{"formula": "RuH(PF2)2(PF3)* fragmentation step giving RuH(PF2)2* + PF3* on an Ru(0001) slab", "xc": "RPBE//rev-vdW-DF2", "remark": "only an estimate, as no saddle converged", "activation barrier from the adsorbed reactant [eV]": 1.58}